Within HSE06, MgPrGa in P-62m is found to have a density of states within about 0.2 eV of the Fermi level of 0.128 states/eV per atom, a spin polarisation near the Fermi level of 16.45 % and a largest spin moment on one atom of 2.016 μB. The (001) face of Zr2Sn in Pnma (18.2 Å thick film) was studied in r2SCAN, where its surface energy equals 1.76 J/m². Within r2SCAN, Sn5CdTeSe5 in Cm is found to have a volume of 28.2 Å³ per atom. Neutral O at an interstitial site (O_i) in Hf3SiC in Cmcm (periodic cell with 30 atoms) was studied in HSE06, where its density of states within about 0.4 eV of the Fermi level equals 0.378 states/eV per atom. Ge substituting for Ti (Ge_Ti) in CdI2-type titanium(IV) telluride (1 out of 9) was studied in BEEF-vdW, where its density of states within about 0.4 eV of the Fermi level equals 0.524 states/eV per atom. In experiments on undoped Ru2Ge3 (high-temperature, P-4c2), the band gap is 0.34 eV (thermal gap). Tc substituting for Ru (site 1 of 3) in Ru2Ge3 in P-4c2 (1 in 16) was studied in HSE06, where its theoretical widest gap near the Fermi level equals 0.691 eV and its theoretical gap between filled and empty levels equals 0.000 eV. Within HISS+SOC, the (001) face of Ruddlesden-Popper Rb3Cd2Cl7 (13.1 Å thick film) is found to have an electron affinity of 2.80 eV. Mg substituting for Cu (Mg_Cu) in NaCuHf2Se5 in P21/m (1 out of 4) was studied in optB88-vdW, where its theoretical widest gap near the Fermi level equals 0.707 eV and its theoretical gap between filled and empty levels equals 0.000 eV. Within mBEEF, the (10-10) face of NbPdSi in P-62m (3.7 Å thick film) (remark: doubtful: it includes the strain energy of another functional's geometry) is found to have a surface energy of 2.06 J/m². Within PBEsol, substitutional Ru (Ru_Sn) in alpha-elemental tin in Fd-3m (1 out of 32) is found to have a density of states within about 0.4 eV of the Fermi level of 0.212 states/eV per atom. A two-dimensional crystal of TaSeTe in P3m1 (thickness of 4 layers) was studied in r2SCAN+SOC (remark: doubtful), where its work function equals 4.80 eV. Within HSE06, Te substituting for P (Te_P) (site 2 of 6) in ordered W0.25Mo0.75P1.5As0.5 in Cm (1 out of 18) is found to have a substitution energy of 2.49 eV. A neutral Nb vacancy in TiNbZn4 in F-43m (24-atom cell) was studied in r2SCAN, where its mean outward shift of the defect site's first shell of neighbours equals 0.015 Å and its largest shift of a host atom equals 0.028 Å. Within PBEsol, the (100) face of Pd4Cu3Sn2 in C2/m (8.0 Å thick film) (remark: doubtful) is found to have a density of states within about 0.2 eV of the Fermi level of 0.361 states/eV per atom. ZrRhPdAu in Pmmm was studied in SG4, where its density of states within about 0.4 eV of the Fermi level equals 0.344 states/eV per atom. Ca8Y in I4/mmm was studied in LDA, where its density of states within about 0.2 eV of the Fermi level equals 1.527 states/eV per atom.